silicon (Si) [Fd-3m], vacant Si site at the perfect dislocation of pure screw character, Burgers vector 1/2⟨110⟩, line along ⟨110⟩, core structure: glide set, reconstructed with a double period, one defect per 15.4 Å of line
functional: DFT-r2SCAN
remark: this method missed its lab check; the clean core has a lower form
defect–dislocation interaction energy at defect charge q = 0, with attraction counted as positive: 2.45 eV